Computed values

breakup of surface-bound (CH3)2NNH2 into adsorbed N(CH3)2 and NH2 fragments on the (110) face of molybdenum already carrying 2.7 CH2CHCH2 per square nanometer, 1.12 nm² cell
functional: harmonic transition-state theory on RPBE//rev-vdW-DF2
remark: the layer rearranges into a higher form than its reference, and a lower one may exist; any barrier to entering the layer is left out; may be too fast, as any rise to the separated fragments isn't counted
log10 of the reaction probability per collision from the gas (300 °C, if the layer doesn't block it): -10.6